According to DFT (r2SCAN), an O atom (neighbours Ga at 1.80 Å (which has 3 O), Ga at 1.96 Å (4 O), Zn at 2.13 Å (5 O); 2.98 Å from the defect) at an O vacancy holding one H (charge -1; as H on metal; the missing O was bonded to 2 In, 1 Ga and 1 Zn; nearest metals Zn at 1.9 Å, Ga at 2.0 Å, In at 2.6 Å, In at 2.8 Å and Ga at 3.2 Å) in low-density a-InGaZnO4 (ρ = 5.53 g/cm³) (remark: not checked against measurements; a learned potential made the glass; metals trap two of the electrons, and in HSE06 such forms are almost never as stable as charge +1; without the cell's charged background, about 0.2 eV higher per unit of positive charge; with the core hole its sign may differ) has an initial-state O 1s binding-energy shift (relative to its element's mean in the defect-free film) of -0.09 eV and an initial-state O 1s binding-energy shift (relative to the same atom without the defect) of -0.94 eV.